Computed values

Ge replacing In in InSc$_{2}$Se (space group R$\bar{3}$m, #166) (1-in-7 replacement) was studied in LDA, where its density of states within about 0.4 eV of the Fermi level equals 0.483 states/eV per atom.

P replacing N in HfMgN$_{2}$ (space group R$\bar{3}$m, #166) (1-in-14 replacement) was studied in r2SCAN, where its lattice constant a equals 3.221 Å, its lattice constant c equals 15.56 Å, its mean distance from the doped site to its 6 nearest neighbours equals 2.443 Å and its change in volume per atom equals 4.764 %.

Neutral antisite Ag on the Ca sublattice in CuAgYCa (space group F$\bar{4}$3m, #216) (32-atom cell, μ$_{i}$ = μ$_{i}$(pure element)) was studied in r2SCAN+SOC, where its defect formation energy equals 0.70 eV.

Within LDA, Ag replacing Si in SiC$_{2}$N$_{4}$ (space group Pn$\bar{3}$m, #224) (1-in-4 replacement) (remark: doubtful: it includes the strain energy of another functional's geometry) is found to have a substitution energy of 7.25 eV.

Within EAM (force field), the Cu$_{5}$NiPt$_{4}$ (110) surface (space group C2/m, #12) (10.9 Å thick) is found to have a surface energy of 2.62 J/m².

the PtFe$_{3}$ (10$\bar{1}$0) surface (space group P6$_{3}$/mmc, #194) (11.2 Å thick) was studied in HSE06 (remark: doubtful: the cells may be in different spin or electronic states, so their differences needn't come from the stated change), where its net moment equals 2.48 μB per atom.

Within revTPSS, neutral antisite P on the Al sublattice (site 2 of 7) in Al$_{7}$P$_{5}$As$_{2}$ (space group Cm, #8) (cell size N$_{atoms}$ = 42) is found to have a net spin moment of the cell of 0.000 μB and a largest spin moment on one atom of 0.000 μB.

Within BEEF-vdW, Co$_{2}$SrSb$_{2}$ (space group I4/mmm, #139) (remark: doubtful: it includes the strain energy of another functional's geometry) is found to have an energy of formation of -0.33 eV per atom.

the Ga$_{3}$PtLa (100) surface (space group I4mm, #107) (10.8 Å thick) was studied in r2SCAN+SOC (remark: doubtful: it includes the strain energy of another functional's geometry), where its surface energy equals 1.22 J/m².

Neutral antisite Co on the Ti sublattice (site 2 of 2) in AlGaCo$_{2}$Mn$_{2}$Ti$_{2}$ (space group P$\bar{4}$m2, #115) (cell size N$_{atoms}$ = 32) was studied in r2SCAN+rVV10 (remark: doubtful), where its density of states within about 0.4 eV of the Fermi level equals 0.699 states/eV per atom, its spin polarisation near the Fermi level equals -28.41 %, its net spin moment of the cell equals 36.59 μB and its largest spin moment on one atom equals 3.607 μB.

Within HSE06, the Ti$_{5}$Ge (010) surface (space group Cmmm, #65) (6.4 Å thick) is found to have a density of states within about 0.2 eV of the Fermi level of 1.613 states/eV per atom.

Within PBEsol, Zn$_{6}$NbTi (space group P4/mmm, #123) is found to have a theoretical band gap of 0.00 eV.

Within PBEsol, chalcopyrite MgSiP$_{2}$ is found to have a shear modulus (Hill average) of 32.04 GPa, a Young's modulus (Hill average) of 84.23 GPa, an elastic constant C11 of 123.8 GPa, an elastic constant C12 of 54.74 GPa, an elastic constant C13 of 65.45 GPa and an elastic constant C33 of 78.47 GPa.

Within HSE06, the Ru$_{5}$Nb$_{2}$Ta (100) surface (space group Pbam, #55) (8.1 Å thick) (remark: doubtful: it includes the strain energy of another functional's geometry) is found to have a surface energy of 3.16 J/m².

Within AM05, a neutral Ir vacancy in IrNiCu2Al4 (space group Cmm2) (32-atom cell) is found to have a density of states within about 0.4 eV of the Fermi level of 0.310 states/eV per atom.

A neutral vacancy on the Nb sublattice in Pd$_{9}$PtNb$_{2}$ (space group P4/mmm, #123) (24-atom cell, μ$_{i}$ = μ$_{i}$(pure element)) was studied in PBEsol (remark: doubtful), where its defect formation energy equals 2.98 eV.

Within HSE06, neutral antisite Rh on the Pd sublattice in PdRh$_{6}$Ru (space group P4/mmm, #123) (32-atom cell, μ$_{i}$ = μ$_{i}$(pure element)) (remark: doubtful: it includes the strain energy of another functional's geometry) is found to have a defect formation energy of -0.17 eV.

Within rVV10, In substituting for Te in hexagonal GaTe (space group P63/mmc) (1 in 16) is found to have a substitution energy of 1.85 eV.

O replacing N (site 1 of 3) in Zr$_{6}$N$_{5}$ (space group C2/m, #12) (1-in-15 replacement) was studied in r2SCAN, where its substitution energy equals -1.24 eV.

The (11-20) surface of IrCu3 (space group R-3m) (6.5 Å film) was studied in r2SCAN, where its density of states within about 0.2 eV of the Fermi level equals 0.739 states/eV per atom.

Within LDA, the Zr$_{2}$N (10$\bar{1}$0) surface (space group P$\bar{3}$m1, #164) (11.3 Å thick) is found to have a density of states within about 0.2 eV of the Fermi level of 1.049 states/eV per atom.

A (100)-oriented slab of SnAg$_{3}$ (thickness ≈ 9 Å, indexed as {11-20} in the underlying hexagonal cell, Cu substituted for the outermost Ag) was studied in PBEsol (remark: doubtful), where its density of states within about 0.2 eV of the Fermi level equals 0.456 states/eV per atom.

Neutral O at an interstitial site in Mo$_{4}$S$_{3}$Se$_{2}$Te$_{3}$ (space group Pm, #6) (cell size N$_{atoms}$ = 24) was studied in TM, where its theoretical widest gap near the Fermi level equals 0.703 eV and its theoretical gap between filled and empty levels equals 0.703 eV.

Within LAK, CdAl4As4Se (space group R3m) is found to have a hole mass (harmonic mean over directions) of 0.353 m_e.

the t-HfO$_{2}$ (101) surface (8.8 Å thick) was studied in PBEsol, where its surface energy equals 1.23 J/m².

Within GAM, Ti replacing In in VInO$_{4}$-V (1-in-4 replacement) (remark: doubtful: it includes the strain energy of another functional's geometry) is found to have a substitution energy of -3.20 eV.

the AlGaBa (100) surface (space group P4/nmm, #129) (8.9 Å thick) was studied in PBEsol, where its work function equals 2.83 eV.

Within r2SCAN, Hf replacing Sc (site 1 of 3) in Pt$_{2}$Sc$_{3}$Mg (space group Pmc2$_{1}$, #26) (1-in-12 replacement) is found to have a lattice constant a of 4.449 Å, a lattice constant b of 8.152 Å, a lattice constant c of 6.601 Å, a mean distance from the doped site to its 3 nearest neighbours of 2.797 Å and a change in volume per atom of -0.347 %.

Within r2SCAN, SnFeAg$_{2}$S$_{4}$ (space group Pmn2$_{1}$, #31) (remark: not the ground state) is found to have a net moment of 0.50 μB per atom.

ZnNiPtTi (space group I$\bar{4}$m2, #119) was studied in LDA, where its mean Fermi velocity equals 1.612 10⁵ m/s.

the AlZnPdBa (11$\bar{2}$0) surface (space group R3m, #160) (6.5 Å thick) was studied in HSE06, where its density of states within about 0.2 eV of the Fermi level equals 0.349 states/eV per atom.

ZnRhZrMg (space group F$\bar{4}$3m, #216) was studied in MACE-MPA-0 (machine-learned potential) (remark: without LO-TO splitting), where its top optical phonon equals 254 cm⁻¹.